When C$_{34}$H$_{42}$Si$_4$ [P$\bar{1}$] is calculated with r2SCAN+rVV10, the energy separation between the two highest valence bands is 0.90 eV.